formula, space group, system, lab value, functional, remark, result
VNa₂KSe₄, I-42m, -, -, r2SCAN, -, volume 29 Å³ per atom
SrGeF₆(11-20), R-3m, 3.6 Å film, -, optB88-vdW, -, electron affinity 3.4 eV
Al₃Pt₂La, P6/mmm, "neutral missing Pt atom (v(Pt)), 36-atom cell, from the pure elements", -, HSE06, doubtful: it includes the strain energy of another functional's geometry, formation energy 2.6 eV
GeS2, P42/nmc, "Re substituting for Ge, 1 in 8", -, rVV10, doubtful, substitution energy 0.9 eV
Au₂Ag₂Pd₄Pt, Immm, -, -, PET-OMAD-S (machine-learned potential), -, volume 15 Å³ per atom
Sr2SnRuO6, C2/m, -, -, LDA, -, density of states within about 0.4 eV of the Fermi level 0.410 states/eV per atom; spin polarisation near the Fermi level -64.88 %; largest spin moment on one atom 1.348 μB
Pd₂BaGeAs(100), I4/mmm, 8.8 Å film, -, r2SCAN+rVV10, -, density of states within about 0.2 eV of the Fermi level 0.465 states/eV per atom
CaBe2Ge2-type Pd₂SrSb₂(100), -, 6.9 Å film, -, PBEsol, -, density of states within about 0.2 eV of the Fermi level 0.705 states/eV per atom
LaIBr, P21/m, -, -, SCAN+rVV10, -, density of states within about 0.4 eV of the Fermi level 0.629 states/eV per atom
ScNiSn, P-62m, "(10-10) surface, 6.2 Å film", -, r2SCAN, -, density of states within about 0.2 eV of the Fermi level 0.651 states/eV per atom
orthorhombic Pt₃Si(100), -, 5.5 Å film, -, r2SCAN, -, density of states within about 0.2 eV of the Fermi level 0.662 states/eV per atom
CuNi₃Fe₂(110), P4/mmm, 3.5 Å film, -, N12, -, density of states within about 0.2 eV of the Fermi level 1.243 states/eV per atom; spin polarisation near the Fermi level -70.35 %; largest spin moment on one atom 2.881 μB
BaCuAs, P213, -, -, AM05, -, mean electron effective mass 0.54 electron masses
In₄RbI₅, -, "(100)-cut slab, about 11 Å thick ({310} on the underlying cubic axes), with Li for the outermost In", -, LDA, -, electron affinity 2.8 eV
TlMnVCl6, P312, "(11-20) surface, 12.6 Å film", -, PBEsol, -, work function 5.4 eV
MnYC₂, P6₃/mmc, "neutral missing C atom (v(C)), 32-atom cell", -, MVS, -, density of states within about 0.4 eV of the Fermi level 0.319 states/eV per atom; spin polarisation near the Fermi level -2.18 %; largest spin moment on one atom 3.412 μB
GaPd₁₄V, P4/mmm, "neutral missing Pd atom (Va(Pd)) (site 5 of 5), 32-atom cell", -, HSE06, -, density of states within about 0.4 eV of the Fermi level 0.613 states/eV per atom
Cr₂VNb₅, C2, -, -, r2SCAN, -, density of states within about 0.4 eV of the Fermi level 1.026 states/eV per atom; shear modulus (Hill average) 42.80 GPa; Young's modulus (Hill average) 119.4 GPa; highest zone-centre vibration of the computed cell 264.6 cm⁻¹; energy of mixing from V3Cr and Nb3Cr in the Immm structure 22.32 meV/atom; Poisson's ratio (Hill average) 0.395
HgCdTe₂(100), Pnma, 11.6 Å film, -, TASK, -, computed band gap 1.6 eV
Al₅Cu₂, -, "(101)-cut slab, about 8 Å thick, with Co for the outermost Cu", -, PBEsol, -, mean distance to the nearest neighbour 2.571 Å; height between the outermost atoms 7.654 Å; distance from a replaced site to the nearest atom of the rest of the film 2.402 Å
TeO2, P212121, "Mn substituting for Te, 1 in 8", "undoped TeO2 (α, P41212): optical gap 3.75 eV", PBEsol, -, computed widest gap near the Fermi level 1.088 eV; computed gap between filled and empty levels 1.088 eV
Mg2In9Ga, P4/mmm, "neutral Mg interstitial, 24-atom cell", -, HSE06, -, density of states within about 0.4 eV of the Fermi level 0.339 states/eV per atom
A15 CoV₃, -, "Sb-on-Co substitution (Sb(Co)), 1 in 8", -, r2SCAN, -, density of states within about 0.4 eV of the Fermi level 1.030 states/eV per atom
Pd3CuIn2, P4/mmm, "(110) surface, 9.2 Å film", -, PET-MAD-S 1.6 (machine-learned potential), -, surface energy 1.0 J/m²
post-perovskite MgGeO3, Cmcm, "Nb substituting for Mg, 1 in 6", -, WC, "doubtful: the moment doesn't fit the electron count, so bands are partly filled on this k-mesh", net spin moment of the cell 1.835 μB; largest spin moment on one atom 1.301 μB
Ba2GeO2S2, P21/m, "(010) surface, 9.2 Å film", -, HSE06, -, ionization potential 6.4 eV
Sn₂SbTe₃Se, C2, -, -, r2SCAN, -, density of states within about 0.4 eV of the Fermi level 0.344 states/eV per atom; energy of mixing from Sn2SbSe4 and Sn2SbTe4 in the Fdd2 structure 15.35 meV/atom
Cu₈AuPd₅, Amm2, -, -, PBEsol, doubtful: it relaxed to a cell whose proportions differ from the given one's by over 8%, formation energy -0.1 eV per atom
Ga₃InN₂As₂, Pm, "neutral missing Ga atom (v(Ga)) (site 1 of 3), 32-atom cell", -, r2SCAN, -, density of states within about 0.4 eV of the Fermi level 0.125 states/eV per atom
InZnCsCl₆, P312, -, -, BEEF-vdW, -, mean electron effective mass 0.65 electron masses
Sn₄AuNi(101), P4/mmm, 3.7 Å film, -, BEEF-vdW, doubtful: it includes the strain energy of another functional's geometry, surface energy 0.4 J/m²
2H-CuYO₂, -, -, -, LDA, doubtful: it includes the strain energy of another functional's geometry, formation energy -2.6 eV per atom